Calculated properties

crystal	symmetry	system	functional	remark	zero phonon line (electron capture at charge 0) [eV]	relaxation energy (electron capture at charge 0) [eV]	mean phonon energy (electron capture at charge 0) [meV]	lower bound on the Huang Rhys factor (electron capture at charge 0)	classical barrier to nonradiative capture (electron capture at charge 0) [eV]	emission peak if radiative (electron capture at charge 0) [eV]
MgZnO2	Pmc21	K substitutional on Zn, ordered alloy	DD-RSH-CAM	this method missed its lab check on levels	3.20	1.27	52	24.5	0.73	1.93